First-principles data

Within r²SCAN+rVV10 on rescaled r²SCAN geometries, C diffusing interstitially in orthorhombic titanium silicide (TiSi2) (Cmcm) (remark: not checked against measurements) is found to have a diffusion barrier in the (010) plane without zero-point correction of 1.73 eV and a diffusion barrier in the (010) plane with r2SCAN zero-point correction of 1.69 eV. The band of the antisymmetric deformation of CH3 bonded to Al and Rh (one mode per cell) at the reacting site after the step AlMe3 → AlMe2* + Me* on pristine Rh(111) (1.0 nm² supercell) was studied in GGA-PBEsol (remark: such values missed their lab check in r2SCAN+rVV10; the product may have lower forms), where its harmonic vibrational wavenumber ν̃ equals 1323 cm^-1. Al on Si's site next to Al on Si's site in 3C-SiC (F-43m) (3C polytype, charge -1, spin 1/2, about C2v symmetry, nucleus: C with 4 Si at 1.87 to 1.89 Å, 3.0 Å from the atom with the most spin, mean of 4 alike) was studied in HSE06 hybrid DFT, where its smallest-magnitude principal value of the ¹³C hyperfine tensor equals 0.18 MHz, its intermediate-magnitude principal value of the ¹³C hyperfine tensor equals -0.25 MHz, its largest-magnitude principal component of the carbon-13 HFC tensor equals 8.38 MHz and its core-polarization contribution to the ¹³C isotropic hyperfine coupling constant equals -3.00 MHz. An In atom (bonded to 6 O; 3.59 Å from the defect) at interstitial H (charge -1; as H on metal; nearest metals In at 1.9 Å, In at 1.9 Å, In at 3.2 Å, In at 3.2 Å and In at 3.5 Å) in amorphous In-Zn oxide (In:Zn = 5:1) was studied in r2SCAN meta-GGA (remark: such values missed their lab check, which had only other elements; a learned potential made the glass; usually not the lowest form at this charge; includes a lasting rearrangement of the glass), where its ¹¹⁵In NQCC (C_Q) equals -258 MHz and its EFG asymmetry parameter η equals 0.87.